Calculated properties

Compound; Symmetry; Functional; N(E) within ~0.4 eV of EF [states/eV per atom]; Spin polarization near EF [%]; Largest single-site spin moment (m_max) [μ_B]
Mn₃GeC; R3̄m, rhombohedral; DFT-r2SCAN; 0.503; -46.89; 3.344